| compound | case | theory | remark | result |
|---|---|---|---|---|
| non-crystalline SiO2 with 4.1 surface OH groups per square nanometer | (cyclopentadienyl)tris(dimethylamido)hafnium adsorbed on a full inhibitor layer of HCOOH (bound by HCOOH + OH* → CHO2* + H2O; 4.1 per nm²), less one molecule per cell,, supercell area of 1.45 nm² | transition-state theory on HSE06-D3(BJ)//r²SCAN+rVV10 | not checked against measurements; one patch of a glass that a learned potential made; the slab has a lower form; with estimated vibrations | Arrhenius activation energy for molecular desorption (250 °C) 0.92 eV; log10 of the rate coefficient for molecular desorption in s⁻¹ at 150 °C 8.1; log10 of the rate coefficient for molecular desorption in s⁻¹ at 250 °C 10.2; log10 of the rate coefficient for molecular desorption in s⁻¹ at 350 °C 11.6 |
| amorphous Si3N4, surface groups: 4.3 NH2/nm² + 4.3 NH/nm² | tricarbonyl(2,3-dimethylbutadiene)ruthenium adsorbed on a full inhibitor layer of acetic acid (bound by AcOH + NH2* → C2H3O2* + NH3; 4.3 per nm²), supercell area of 1.16 nm² | transition-state theory on r²SCAN+rVV10 | not checked against measurements; one patch of a glass that a learned potential made; the slab has a lower form; with estimated vibrations | Arrhenius activation energy for molecular desorption (250 °C) 0.62 eV; log10 of the pre-exponential factor for molecular desorption in s⁻¹ at 250 °C 18.4; log10 of the rate coefficient for molecular desorption in s⁻¹ at 150 °C 11.0; log10 of the rate coefficient for molecular desorption in s⁻¹ at 250 °C 12.5 |
| bare Ru(0001) surface | MoO2Cl2 adsorbed, supercell area of 1.01 nm² | transition-state theory on rev-vdW-DF2//r²SCAN+rVV10 | this method missed its lab check on desorption; the adsorbed molecule has a nearly broken bond | Arrhenius activation energy for molecular desorption (250 °C) 2.97 eV; log10 of the rate coefficient for molecular desorption in s⁻¹ at 150 °C -17.6; log10 of the rate coefficient for molecular desorption in s⁻¹ at 250 °C -10.8; log10 of the rate coefficient for molecular desorption in s⁻¹ at 350 °C -6.2; log10 of the rate coefficient for molecular desorption in s⁻¹ at 450 °C -3.0 |
| non-crystalline HfO2 with 6.7 surface OH groups per square nanometer | dichlorobis(cyclopentadienyl)hafnium adsorbed on a full inhibitor layer of bis(dimethylamino)dimethylsilane (bound by SiMe2(NMe2)2 + H* → SiC4H12N* + C2H7N; 1.7 per nm²), supercell area of 1.19 nm² | transition-state theory on rev-vdW-DF2//r²SCAN+rVV10 | not checked against measurements; one patch of a glass that a learned potential made; with estimated vibrations | Arrhenius activation energy for molecular desorption (250 °C) 0.50 eV; log10 of the rate coefficient for molecular desorption in s⁻¹ at 150 °C 11.7; log10 of the rate coefficient for molecular desorption in s⁻¹ at 250 °C 12.9 |
| bare W(110) surface | (cyclopentadienyl)tris(dimethylamido)hafnium adsorbed on a full inhibitor layer of 2,2,6,6-tetramethyl-3,5-heptanedione (enol) (bound by Hthd → C11H19O2* + ½ H2; 1.3 per nm²), supercell area of 1.48 nm² | transition-state theory on optB88-vdW//r²SCAN+rVV10 | not checked against measurements; with estimated vibrations | Arrhenius activation energy for molecular desorption (250 °C) 0.82 eV; log10 of the rate coefficient for molecular desorption in s⁻¹ at 150 °C 9.4; log10 of the rate coefficient for molecular desorption in s⁻¹ at 250 °C 11.3; log10 of the rate coefficient for molecular desorption in s⁻¹ at 350 °C 12.5 |
| non-crystalline Al2O3 with 7.2 surface OH groups per square nanometer | HCOOH adsorbed, supercell area of 1.11 nm² | transition-state theory on r²SCAN+rVV10 | not checked against measurements; includes a surface proton's move; one patch of a glass that a learned potential made; the slab has a lower form | Arrhenius activation energy for molecular desorption (250 °C) 1.25 eV; log10 of the pre-exponential factor for molecular desorption in s⁻¹ at 250 °C 17.6; log10 of the rate coefficient for molecular desorption in s⁻¹ at 150 °C 2.6; log10 of the rate coefficient for molecular desorption in s⁻¹ at 250 °C 5.5; log10 of the rate coefficient for molecular desorption in s⁻¹ at 350 °C 7.4; log10 of the rate coefficient for molecular desorption in s⁻¹ at 450 °C 8.8 |
| bare Mo(110) surface | bis(acetylacetonato)dioxomolybdenum adsorbed on a full inhibitor layer of aniline (bound by aniline → C6H6N* + ½ H2; 2.6 per nm²), less one molecule per cell,, supercell area of 1.54 nm² | transition-state theory on optB88-vdW//r²SCAN+rVV10 | not checked against measurements; with estimated vibrations | Arrhenius activation energy for molecular desorption (250 °C) 5.21 eV; log10 of the rate coefficient for molecular desorption in s⁻¹ at 150 °C -39.8; log10 of the rate coefficient for molecular desorption in s⁻¹ at 250 °C -28.0; log10 of the rate coefficient for molecular desorption in s⁻¹ at 350 °C -19.9 |
| bare Cu(111) surface | bis(ethylcyclopentadienyl)ruthenium adsorbed on a full inhibitor layer of 1-hexyne (bound by BuCCH → C6H9* + ½ H2; 6.1 per nm²), less one molecule per cell,, supercell area of 1.48 nm² | transition-state theory on optB88-vdW//r²SCAN+rVV10 | not checked against measurements; with estimated vibrations | Arrhenius activation energy for molecular desorption (250 °C) 0.89 eV; log10 of the rate coefficient for molecular desorption in s⁻¹ at 150 °C 7.6; log10 of the rate coefficient for molecular desorption in s⁻¹ at 250 °C 9.7; log10 of the rate coefficient for molecular desorption in s⁻¹ at 350 °C 11.0 |
| clean TiN(100) | MoO2Cl2 adsorbed on a full inhibitor layer of ethanol (bound by EtOH → C2H5O* + ½ H2; 6.7 per nm²), supercell area of 1.78 nm² | transition-state theory on optB88-vdW//r²SCAN+rVV10 | not checked against measurements; its electronic state is in doubt; the adsorbed precursor is ionized, so this holds only at about one per cell; with estimated vibrations | Arrhenius activation energy for molecular desorption (400 °C) 0.59 eV; log10 of the rate coefficient for molecular desorption in s⁻¹ at 250 °C 10.7; log10 of the rate coefficient for molecular desorption in s⁻¹ at 400 °C 12.0; log10 of the rate coefficient for molecular desorption in s⁻¹ at 550 °C 12.8 |
| dimerized Si(100)-(2×1) surface saturated with one H atom per dimer atom | bis(cyclopentadienyl)ruthenium adsorbed, supercell area of 1.18 nm² | transition-state theory on HSE06-D3(BJ)//r²SCAN+rVV10 | not checked against measurements | Arrhenius activation energy for molecular desorption (250 °C) 0.57 eV; log10 of the rate coefficient for molecular desorption in s⁻¹ at 150 °C 9.4; log10 of the rate coefficient for molecular desorption in s⁻¹ at 250 °C 10.8; log10 of the rate coefficient for molecular desorption in s⁻¹ at 350 °C 11.6; log10 of the rate coefficient for molecular desorption in s⁻¹ at 450 °C 12.2 |